According to r²SCAN on HSE06 geometries, F on O's site next to Ti on Hf's site in HfO2 (Pca21) (charge +2, spin 1/2, on the O site with 3 Hf at a mean 2.10 Å, about C1 symmetry, nucleus: F with 2 Hf at 2.10 to 2.22 Å and 1 Ti at 2.47 Å, part of the defect, 2.77 Å from the atom with the most spin) (remark: the electron may be partly the host's own) has a net unpaired spin inside the atomic Voronoi polyhedron of -0.002 electrons.